According to ωB97M-V//ωB97X-D3(BJ), the vapor-phase ligand metathesis of Pt(CH₂CHCH₂)₂ with Zn(C₂H₅)₂ giving Pt(CH₂CHCH₂)(C₂H₅) and Zn(CH₂CHCH₂)(C₂H₅) has an Eckart transmission coefficient for the highest-energy transition state at 100 °C of 1, an Eckart transmission coefficient for the highest-energy transition state at 200 °C of 1, an Eckart transmission coefficient for the highest-energy transition state at 300 °C of 1 and an Eckart transmission coefficient for the highest-energy transition state at 400 °C of 1.

According to rev-vdW-DF2, the Si-transfer step from adsorbed SiCH₃ to the Ni(111) surface, SiCH₃* → CH₃* + Si* (remark: not checked against measurements) has a ΔrE for separately adsorbed species of 0.62 eV.

At the r2SCAN meta-GGA level, an O atom (neighbours Ga at 1.86 Å (which has 4 O), Zn at 2.03 Å (4 O), Zn at 2.06 Å (4 O), Zn at 2.12 Å (4 O); 2.32 Å from the defect) at interstitial H (charge 0; as H on metal; nearest metals Zn at 1.8 Å, Zn at 1.8 Å, Zn at 2.1 Å, Zn at 2.4 Å and Ga at 3.0 Å) in amorphous In-Ga-Zn oxide (In:Ga:Zn = 1:3:6) (remark: a learned potential made the glass; the structure isn't a minimum in HSE06; this form is never the stable one in HSE06) shows a s-like net spin within the atom's PAW radius of 0.004 electrons and a p-orbital spin population in the atom's PAW sphere of 0.081 electrons.

At the RPBE ΔSCF on r²SCAN+rVV10 geometries level, a surface Mo atom (bonded to O and 10 Mo, and to S of the adsorbate; 1.0 Å below the adsorbate-free surface's top heavy atom) beside intact adsorbed BuSH on Mo(110), with half a layer of O in threefold hollows (2×1) (coverage 0.89 per nm²) (remark: its lab check passed, but had no case like this; at best metastable, as a reacted form is lower) shows a Mo 3d5/2 core-level binding energy relative to EF (calibrated against one experimental peak) of 228.04 eV and a Mo 3d5/2 relative binding energy (substrate line set to zero) of 0.14 eV.

At the PBE0-D3(BJ)//ωB97X-D3(BJ) level, H⁻ formation from gaseous GaH(NH₂)₂ by electron-induced ion-pair dissociation, leaving Ga(NH₂)₂⁺ (remark: not checked against measurements) shows a 0 K thermochemical threshold energy of 9.45 eV.

At the RPBE//rev-vdW-DF2 level, SiH₂CH₃(ads) on PtSi(011) (b < a < c setting) with outermost Si layer (remark: the same calculation in rev-vdW-DF2 missed its lab check) shows an E_f [CH₄(g)/SiH₄(g)/H₂(g) reference] of -0.23 eV.

According to r²SCAN+rVV10, a loss peak (mostly the O-H stretch of weakly hydrogen-bonded OH bonded to Si; the higher in wavenumber of 2 such) in the infrared difference spectrum (after less before, reacting groups only, field normal to the surface, 20 cm-1 line width) of the step O-HfCl3* + NH3 → O-HfCl2(NH2)* + HCl (earlier: HfCl4 binds at O-H and loses Cl as HCl) on hydroxylated (101) face of α-cristobalite SiO₂ with 4.9 OH nm⁻² present as single silanols (supercell cross-section 1.6 nm²) (remark: such values missed their lab check in r2SCAN+rVV10; the product may have lower forms) has a vibrational frequency in the harmonic approximation of 3783 1/cm.

According to r2SCAN meta-GGA, a Ga atom (bonded to 5 O; 3.79 Å from the defect) at interstitial H (charge -1; as H on metal; nearest metals Zn at 1.6 Å, In at 2.0 Å, Zn at 2.5 Å, Zn at 2.5 Å and Ga at 3.0 Å) in InGaZnO₄ in the amorphous state (remark: not checked against measurements; a learned potential made the glass; usually not the lowest form at this charge; without the cell's charged background, about 0.2 eV higher per unit of positive charge; with the core hole its sign may differ) has a Ga 1s BE shift (initial state only) vs. mean Ga BE of the defect-free film of 0.11 eV and a Ga 1s BE shift (initial state only, same atom, defective minus pristine) of -0.24 eV.

At the rev-vdW-DF2 level, the reaction CH3CH2OH* → CH2CH2OH* + H* on Ir(111) (remark: not checked against measurements) shows a ΔrE for separately adsorbed species of -0.23 eV.

At the transition-state theory on rev-vdW-DF2//r²SCAN+rVV10 level, butylphosphonic acid adsorbed on a-Al₂O₃ with a surface OH coverage of 7.2 per nm² (supercell area 1.11 nm², p_gas = 10 Pa) (remark: not checked against measurements; one patch of a glass that a learned potential made; the slab has a lower form) shows a log10 of the fractional coverage of physisorbed or chemisorbed intact molecules in equilibrium with the gas at 250 °C, not counting reactions of 0.0.

According to HISS, extra H atom at an interstitial site near the amorphous HfO₂/amorphous InGa₃Zn₂O₈ interface (d = 3.8 Å from interface 2 into a-HfO₂, bonding: 1 O (q = +1), 3 Hf (q = -1), EF = VBM of a-InGa₃Zn₂O₈, reference: molecular H₂) (remark: one site in one model; includes a wider rearrangement of the stack; not checked against measurements) has a ΔHf (q = -1) of 4.79 eV.

According to B3LYP-D4/C-PCM, the second intermediate in the aqueous cleavage of the Si-Si bond of SiH(GeH3)2-SiH3 (a cluster model of SiGe) by OH⁻ (3 further explicit waters, etchant at 1 mol/L, associative path; at this point: with the bond broken and a new group on the center) has a Si(central)–Si(leaving) bond length of 4.072 angstrom, a Si–O bond distance (new bond) of 1.669 angstrom and an angle between the newly formed bond and the leaving-group bond of 47 °.

At the LAK on r²SCAN geometries level, a Ga atom (bonded to 5 O; 3.11 Å from the defect) at an O vacancy holding one H (charge +1; as H on metal; the missing O was bonded to 3 In and 1 Ga; nearest metals Ga at 1.7 Å, In at 2.2 Å, In at 2.5 Å, Ga at 3.3 Å and In at 3.4 Å) in amorphous indium-gallium oxide (3:1 In:Ga) (remark: such values missed their lab check; a learned potential made the glass; the sign means little, as η is near 1) shows a ⁷¹Ga NMR quadrupolar coupling parameter C_Q of -13.0 MHz.

According to r2SCAN meta-GGA, substitutional Mn at the Al site of the Σ5 (310)[001] symmetric tilt grain boundary in CsCl-type RuAl (solute coverage of one atom per 0.84 nm²) (remark: not checked against measurements; the host has moments that may be an artifact) has a Rice-Wang change in cleavage work per impurity atom (negative when embrittling), impurity at its minimum-energy site on either cleaved surface of -0.02 eV, a ΔW_sep (solute at its lowest-energy fracture-surface site) of 0.00 J/m^2 and a fracture-surface segregation energy, lowest over the sites of both surfaces, relative to substitutional solute in bulk RuAl (negative = attractive) of -0.19 eV.

At the HISS level, a regular Si atom (as a self-trapping site) near the interface of HfO2/SiO2 on Si(001) (0.9 Å into the amorphous SiO2 from interface 3, the second interface of SiO2 with HfO2, at a site bonded to 4 O) (remark: one site in one model; shallow levels aren't counted) shows a single stable charge state over the full range of EF in the Si gap of 0.00 e.

According to B3LYP-D4/C-PCM, the transition state of the first step of aqueous silicon–nitrogen bond cleavage by NH₃ in the silicon nitride model compound Si(OH)₃–NHSiH₃ (3 further explicit waters, etchant at 1 mol/L, associative path; at this point: Si-O forms and H transfer) has a length of the Si–N bond to the leaving group of 1.730 angstrom, a magnitude of the imaginary frequency ν‡ of 433 1/cm, a forming Si–O bond distance of 1.965 angstrom and an entering group–reaction centre–leaving group angle of 88 °.

According to ωB97M-V/SMD//B3LYP-D4 with 12 explicit outer waters plus a DLPNO-CCSD(T) correction found without them, the aqueous deprotonation step [MoO₃(C₂H₄NO₂)(H₂O)]⁻ → [MoO₃(C₂H₄NO₂)(OH)]²⁻ + H⁺ (ligand, in any protonation state: glycinate) (remark: the same calculation in ωB97M-V/SMD missed its lab check; the method's mean absolute error on like measurements is 1.9 log units) has a −log₁₀ Ka (T = 25 °C) of 15.7.

According to LAK on r²SCAN geometries, an O atom (bonded to 1 In, 1 Ga and 1 Zn; 3.13 Å from the defect) at interstitial H (charge +1; as a hydroxyl; nearest metals Ga at 2.4 Å, In at 2.7 Å, In at 2.7 Å, Ga at 2.9 Å and Ga at 3.1 Å) in amorphous phase of In-Ga-Zn-O with 4:1:1 cation stoichiometry (remark: such values missed their lab check; a learned potential made the glass) has a ¹⁷O quadrupole coupling constant (C_Q) of 4.23 MHz.

According to r2SCAN meta-GGA, a free-standing 2.97 nm thick (111) film of cubic Nb (Im3̄m, no. 229) (number of atomic layers N = 31) has a geometry-optimised interlayer separation (layers 1 and 2 from the top) of 0.685 angstrom, a geometry-optimised interlayer separation (layers 2 and 3 from the top) of 0.810 angstrom and a geometry-optimised interlayer separation (layers 3 and 4 from the top) of 1.099 angstrom.

At the RPBE//rev-vdW-DF2 level, the reaction RuHF4* + H* → RuF4* + H2* on Ru(0001) (remark: a much lower path may exist; DFT didn't follow the whole path) shows an activation barrier with respect to the separately adsorbed reactants of 1.24 eV.

According to r²SCAN+rVV10, a single Ru adatom on Ta(110) with 0.25 ML Sb substituted into the top layer (remark: not checked against measurements; probably depends on the cell's size; the added element's arrangement is assumed) has a minimum activation energy for surface diffusion by hopping of 1.086 eV and a surface exchange barrier of 0.522 eV.

At the r²SCAN-D4//ωB97X-D3(BJ) level, the gas-phase dissociative electron attachment e⁻ + MoCp2F2 → MoCpF2 + Cp⁻ (remark: not checked against measurements; a ground state's spin is unsure) shows a 0 K thermochemical threshold energy of 0.77 eV.

According to r²SCAN-D4//ωB97X-D3(BJ), the gas-phase ion-pair formation e⁻ + Ta(OEt)4 → Ta(OEt)3⁺ + OEt⁻ + e⁻ (remark: not checked against measurements) has a 0 K thermochemical threshold energy of 7.73 eV.

According to r2SCAN meta-GGA, the intrinsic stacking fault (ISF) on (111) in random fcc Au₀.₉₁₇Pt₀.₀₈₃ (unsegregated) (remark: this method missed its lab check) has an areal fault energy of 50.7 mJ/m².